Ge(100)-(2×1) with 0.5 ML OH and 0.5 ML H (one of each on every dimer, OH all on one side of the row), band of the Ge-O stretch of OH bonded to Ge (3 modes per cell) at the reacting site before the step O-H* + MoO2Cl2 → O-MoO2Cl* + HCl, 1.3 nm² per periodic cell
functional: r²SCAN+rVV10
remark: not checked against measurements
IR intensity per cell from the dynamic dipole normal to the surface: 77 km/mol

(100) silicon with a 2×1 dimer reconstruction and every dimer atom singly F-terminated, etch step CF3(g) → CF3 (on the site's neighbour Si), with none of the surface's bonds parted (the first reaction of CF3• near the Si-Si back bond of (*Si)2(*SiF)SiF), A<sub>cell</sub> = 1.18 nm²
functional: RPBE//r²SCAN+rVV10
remark: r2SCAN+rVV10 missed its lab check on barriers; another bond may react more easily; semilocal DFT tends to lower or remove radicals' barriers
activation barrier relative to the adsorbed reactants: 0.75 eV
transition state energy E<sub>TS</sub> referenced to the free reactants: 0.97 eV
E<sub>a</sub> (reverse): 0.27 eV
overall energy barrier (largest rise from any state to a later one): 0.97 eV

reaction Ni(CH<sub>3</sub>)Cl* + H* → NiCl* + CH<sub>4</sub>* on Al-terminated NiAl(100)
functional: RPBE//rev-vdW-DF2
remark: this method puts whole depositions too far uphill
energy change of the surface reaction, each species adsorbed on its own: 0.13 eV

In on Si's site near the interface of amorphous SiO2 on amorphous InGaZnO4 (model 2), 0.3 Å into the amorphous SiO2 from interface 1, at a site bonded to 4 O
functional: DFT-HSE06
remark: one site in one model; this method missed its lab check; includes rebonding
energy of the vertical 0 → -1 charge transition level measured from the valence band edge of amorphous InGaZnO<sub>4</sub>: 2.80 eV
Franck-Condon shift in the final state of the 0 → -1 charge transition: 2.02 eV
mass-weighted displacement ΔQ between charge states 0 and -1: 7.9 amu^½ Å

a-InGaZnO (In:Ga:Zn = 1:2:1), O atom (bonded to 2 In and 2 Ga; 3.54 Å from the defect) at an O vacancy holding two H (charge +2; as one H on metal and a hydroxyl; the missing O was bonded to 2 In, 1 Ga and 1 Zn; nearest metals Zn at 2.0 Å, In at 2.2 Å, In at 2.3 Å, Ga at 2.5 Å and In at 3.4 Å)
functional: HSE06 on r²SCAN geometries
remark: such values missed their lab check; a learned potential made the glass
C_Q (e²qQ/h) of ¹⁷O: 2.32 MHz

N at the Σ11 (113)[1-10] symmetric tilt grain boundary in fcc Ir, interstitial, 1.17 solute atoms per nm²
functional: PBEsol + spin-orbit coupling + Landauer transport
remark: the same calculation in r2SCAN missed its lab check on pure metals' clean boundaries; may not be converged
excess specific resistance relative to the clean boundary: 0.033 fΩ m²
Sharvin-corrected specific resistance: 0.361 fΩ m²
R̄: 41.2 %
Landauer G/A: 1.140 ×10¹⁵ S/m²

outward diffusion of O at the TiN(100) surface, 1.4 O atoms/nm², from its most stable site 2.15 to 4.3 Å deep to that up to 2.15 Å deep
functional: rev-vdW-DF2
remark: not checked against measurements
overall activation barrier E<sub>a</sub> (not ZPE-corrected): 1.97 eV
zero-point energy (ZPE) contribution to the activation barrier: -0.03 eV
attempt frequency at 300 °C: 8.9e+12 s⁻¹

beta-Si<sub>3</sub>N<sub>4</sub>, Al<sub>Si</sub>-Si<sub>N</sub>, nitrogen site having 3 silicon neighbours, mean distance 1.74 Å, excess of spin-up over spin-down worth 0 μB at charge 0 and 1 μB at charge -1, charge 0 relaxed to a metastable form
functional: DFT-r2SCAN
remark: one charge is never the lowest (negative U); the pair isn't bound at some charges; such barriers missed their lab check, and real ones can be far lower
electron capture barrier E<sub>b</sub> (classical, CCD, initial charge state q = 0): 0.50 eV
electron capture barrier from Marcus theory (initial charge state 0): 0.42 eV
classical hole capture barrier at charge -1 from the configuration coordinate diagram: 0.65 eV
Marcus hole-capture barrier, q = -1: 0.30 eV

amorphous In-Ga-Zn oxide (In:Ga:Zn = 3:2:1), O atom (bonded to 2 Ga and 1 Zn; to 1 In, 2 Ga and 1 Zn without the defect; 1.81 Å from the defect) at interstitial H (charge -1; as a hydroxyl; nearest metals Ga at 2.5 Å, Ga at 2.6 Å, Ga at 2.6 Å, In at 2.8 Å and In at 2.8 Å)
functional: DFT-r2SCAN
remark: such values missed their lab check; a learned potential made the glass; it may ionize in a larger cell; metals trap two of the electrons, and in HSE06 such forms are almost never as stable as charge +1; includes a lasting rearrangement of the glass; the sign means little, as η is near 1
C_Q (e²qQ/h) of ¹⁷O: -3.54 MHz
η (EFG): 0.97

a-InGaZnO (In:Ga:Zn = 2:3:1), In atom (bonded to 6 O; 3.92 Å from the defect) at an O vacancy holding one H (charge +1; as H on metal; the missing O was bonded to 3 In and 1 Ga; nearest metals In at 2.3 Å, In at 2.4 Å, Ga at 2.4 Å, In at 2.5 Å and Ga at 2.8 Å)
functional: LAK on r²SCAN geometries
remark: such values missed their lab check, which had only other elements; a learned potential made the glass
¹¹⁵In NQCC (C_Q): -238 MHz

step CHNH* → CH* + NH* on the (001) surface of η2-CuAl (b < c < a) with Al/Cu termination
functional: rev-vdW-DF2
carbon-nitrogen distance in the activated complex (bond being broken): 2.65 Å
transition-state imaginary-mode wavenumber with immobile slab atoms, sign dropped: 230 cm-1
net atomic Bader charges summed over the adsorbate in the transition state: -2.38 e
ZPE correction to the forward barrier: -0.14 eV

amorphous In-Ga-Zn oxide (In:Ga:Zn = 2:1:3), O atom (bonded to 1 In, 1 Ga and 2 Zn; 3.63 Å from the defect) at an O vacancy (charge 0; the missing O was bonded to 1 In and 3 Zn; nearest metals In at 1.4 Å, Zn at 1.9 Å, Zn at 2.0 Å, Zn at 2.2 Å and Zn at 3.2 Å)
functional: DFT-r2SCAN
remark: such values missed their lab check; a learned potential made the glass
C_Q (e²qQ/h) of ¹⁷O: -2.22 MHz
η (EFG): 0.62

amorphous In-Zn oxide (In:Zn = 2:1), O atom (bonded to 3 In and 1 Zn at 2.09 to 2.33 Å), defect-free, quenched sample 8
functional: LAK on r²SCAN geometries
remark: such values missed their lab check; a learned potential made the glass
C_Q (e²qQ/h) of ¹⁷O: -2.86 MHz

PtF<sub>6</sub> + HCOOH → Pt(HCOO)F<sub>5</sub> + HF (gas-phase protonolysis)
functional: ωB97X-D3(BJ)
Pt–F interatomic distance for the bond that reacts in the first reactant: 1.82 Å
MBO of the reacting Pt–F bond in reactant 1: 0.93
Hirshfeld atomic charge on platinum in reactant 1: 1.05 e
length of the hydrogen–oxygen bond that reacts in the second reactant: 0.97 Å
MBO of the reacting H–O bond in reactant 2: 0.95

a-InGaZnO (In:Ga:Zn = 1:3:6), Ga atom (bonded to 4 O; 3.51 Å from the defect) at an O vacancy (charge +2; the missing O was bonded to 2 Ga and 1 Zn; nearest metals Ga at 1.6 Å, Ga at 2.0 Å, Zn at 2.4 Å, Ga at 3.3 Å and Zn at 3.3 Å)
functional: LAK on r²SCAN geometries
remark: such values missed their lab check; a learned potential made the glass; includes a lasting rearrangement of the glass
NQCC C_Q for Ga-71: 15.5 MHz

elementary step NH<sub>3</sub>* + F* ⟶ NH<sub>2</sub>* + HF* on F-precovered Ru(0001) at 11.8 F per nm², slab cell with a surface area of 1.02 nm²
functional: rev-vdW-DF2
remark: not checked against measurements; an adsorbed state may be short-lived
energy change of the surface reaction, each species adsorbed on its own: 0.55 eV

Sn-doped AlP (F-43m, 3.8×10²⁰ cm⁻³, 1.56% of Al sites substituted), periodic dopants in charge state q = 0, undoped lattice parameters from r2SCAN, w/o SOC
functional: LAK on r²SCAN geometries
remark: not checked against measurements
host-core-aligned shift of the valence band maximum (VBM) with doping: -0.020 eV
VBM spectral weight: 99 %
Sn share of the VB edge: 0.3 %
ΔE<sub>C</sub> on doping (host-core aligned): -0.035 eV
Bloch character retained by the conduction band edge: 99 %
projection of the CBM state onto Sn: 3.4 %

gas-phase protolysis WH2Cp2 + HBr → WHCp2Br + H2
functional: ωB97X-D3(BJ)
newly formed W–Br bond distance in product 1: 2.60 Å
Mayer's bond order for the new tungsten-bromine bond in the first-listed product: 0.78
W Hirshfeld charge (first product): 0.25 e
second-product H–H separation for the newly formed bond: 0.76 Å
Mayer bond order of the new H-H bond in the second product: 1.00

a-InGaZnO (In:Ga:Zn = 2:1:1), O atom (bonded to 1 In and 2 Ga; 3.07 Å from the defect) at interstitial H (charge +1; as a hydroxyl; nearest metals Ga at 2.3 Å, In at 2.6 Å, In at 2.8 Å, Ga at 3.1 Å and In at 3.2 Å)
functional: LAK on r²SCAN geometries
remark: such values missed their lab check; a learned potential made the glass; includes a lasting rearrangement of the glass
C_Q (e²qQ/h) of ¹⁷O: 5.45 MHz

corundum (Al<sub>2</sub>O<sub>3</sub>), Re<sub>Al</sub>, charge +2, spin 1, about C1 symmetry, nucleus: O with 3 Al at 1.88 to 2.05 Å and 1 Re at 1.95 Å, 1.95 Å from the atom with the most spin
functional: DD-PBE0 on HSE06 geometries
isotropic hyperfine interaction with the oxygen-17 nucleus: -3.75 MHz
uniaxial hyperfine constant b of the oxygen-17 nucleus (A∥ = a + 2b): 5.31 MHz
¹⁷O quadrupolar coupling constant C<sub>Q</sub>: -3.12 MHz
∫(ρ↑ − ρ↓) dV over the atom's Voronoi cell: 0.126 electrons

HBr on clean TiC(100), adsorbed without dissociation, 0.82/nm²
functional: vdW-DF2
remark: the same calculation in r2SCAN+rVV10 missed its lab check; at best metastable, as a reacted form is lower in r2SCAN+rVV10
E<sub>ad</sub> (negative values indicate attraction to the surface): -0.23 eV

amorphous In-Zn oxide (In:Zn = 5:1), In atom (bonded to 5 O; 2.63 Å from the defect) at interstitial H (charge +1; as a hydroxyl; nearest metals Zn at 2.3 Å, In at 2.4 Å, In at 2.4 Å, In at 2.6 Å and In at 3.7 Å)
functional: DFT-r2SCAN
remark: such values missed their lab check, which had only other elements; a learned potential made the glass
¹¹⁵In NQCC (C_Q): 173 MHz
η (EFG): 0.11

cadmium telluride CdTe, migration of the B interstitial, path: the lowest for long-range travel, charge +3
functional: DFT-r2SCAN
remark: not checked against measurements
E<sub>m</sub>(ΔV/V<sub>0</sub> = -1.5%, hydrostatic strain): 0.974 eV
E<sub>m</sub>(ΔV/V<sub>0</sub> = +1.5%, hydrostatic strain): 1.125 eV
migration energy at -2% biaxial strain in the (001) plane for the most favorable orientation: 0.983 eV
migration energy at +2% biaxial strain in the (001) plane for the most favorable orientation: 1.100 eV
migration energy at -1% strain under uniaxial stress along [110], most favorable orientation: 1.016 eV
migration energy at +1% strain under uniaxial stress along [110], most favorable orientation: 1.044 eV

amorphous In-Ga oxide (In:Ga = 1:1), O atom (bonded to 2 In and 1 Ga; 2.14 Å from the defect) at interstitial H (charge +1; as a hydroxyl; nearest metals Ga at 2.5 Å, In at 2.6 Å, Ga at 2.6 Å, Ga at 2.7 Å and In at 2.8 Å)
functional: LAK on r²SCAN geometries
remark: such values missed their lab check; a learned potential made the glass; includes a lasting rearrangement of the glass
C_Q (e²qQ/h) of ¹⁷O: 4.80 MHz

In-Zn-O in the amorphous phase (In:Zn at. ratio 1:5), O atom (bonded to 1 In and 3 Zn; 2.85 Å from the defect) at interstitial H (charge -1; as H on metal; nearest metals Zn at 1.6 Å, Zn at 1.7 Å, Zn at 2.9 Å, Zn at 3.2 Å and Zn at 3.2 Å)
functional: DFT-r2SCAN
remark: such values missed their lab check; a learned potential made the glass; usually not the lowest form at this charge; includes a lasting rearrangement of the glass
C_Q (e²qQ/h) of ¹⁷O: -2.14 MHz
η (EFG): 0.85

reaction Al(C2H5)3* → Al(C2H5)2* + C2H5* on Al-terminated RuAl(100) precovered with 2.5 Me-amd per nm², 1.61 nm² cell, Me-amd: N,N'-dimethylacetamidinate
functional: RPBE//rev-vdW-DF2
remark: the layer rearranges into a higher form than its reference, and a lower one may exist; the reactant is unbound in this method, so this means little
transition-state energy relative to the adsorbed reactant: 0.93 eV

pristine Al(111), gain peak (mostly the C-H stretch of CH3 bonded to N; the higher in wavenumber of 2 such) in the infrared difference spectrum (after less before, reacting groups only, field normal to the surface, 20 cm-1 line width) of the step SiMe3(NMe2) → SiMe3* + NMe2*, 1.1 nm² per periodic cell
functional: r²SCAN+rVV10
remark: not checked against measurements; the product may have lower forms
integrated absorption intensity A gained per cell, as for one IR line of equal height: 31 km/mol

unfunctionalized GaN(10-10), ordered monolayer of the alcohol C8H18O (R-OH → RO* + H*, R = octyl, H* on a surface anion), packing density 4.06 molecules/nm², 2 per supercell
functional: optB88-vdW on rev-vdW-DF2 geometries
remark: not checked against measurements
SAM formation energy per molecule vs the unfunctionalized surface and gas-phase precursor (negative if exothermic): -3.37 eV

the aqueous oxidation of the Si-C bond of SiF3-CH2SiH3 (a cluster model of SiC or SiCO) by H2O2 with F⁻, 3 further explicit waters, etchant at 1 mol/L, its parts already together, multistep oxidation
functional: ωB97M-V/C-PCM//B3LYP-D4
remark: this method missed its lab check
relative Gibbs energy of the pre-reactive complex (25 °C, separated reactants as zero): 30.0 kJ mol⁻¹
relative free energy ΔG of the adduct IM1 at 25 °C (separated reactants taken as zero): -19.6 kJ mol⁻¹
Gibbs free energy of the second intermediate (adduct) relative to the separated reactants at 25 °C: 52.3 kJ mol⁻¹
Gibbs free energy of the product complex relative to the separated reactants at 25 °C: -328.5 kJ mol⁻¹

interstitial H in amorphous In-Sn-O with an In/Sn atomic ratio of 9/1, model 4 (153 atoms/cell)
functional: HSE06 (relaxed in HSE06) + transition-state theory with r²SCAN prefactors
remark: a learned potential made the glass; the activation energy is too high, to judge by measurements on In-Ga-Zn oxides
Arrhenius activation energy of the defect diffusivity (q = +1, 100–400 °C): 0.97 eV
lg(D<sub>0</sub> / cm² s⁻¹), charge state +1, Arrhenius fit over 100–400 °C: -2.4

amorphous In-Ga-Zn oxide (In:Ga:Zn = 1:3:2), O atom (bonded to 1 In, 1 Ga and 2 Zn at 1.83 to 2.16 Å), defect-free, quenched sample 6
functional: LAK on r²SCAN geometries
remark: such values missed their lab check; a learned potential made the glass
C_Q (e²qQ/h) of ¹⁷O: -2.15 MHz

a-InGaZnO (In:Ga:Zn = 10:1:1), O atom (neighbours Ga at 1.88 Å (which has 5 O), Zn at 1.93 Å (4 O), In at 2.13 Å (5 O); 1.88 Å from the defect) at an O vacancy (charge +2; the missing O was bonded to 2 In and 1 Zn; nearest metals Zn at 2.2 Å, In at 2.3 Å, In at 2.9 Å, Ga at 3.0 Å and In at 3.6 Å)
functional: HSE06 on r²SCAN geometries
remark: such values missed their lab check; a learned potential made the glass
C_Q (e²qQ/h) of ¹⁷O: 3.97 MHz
η (EFG): 0.44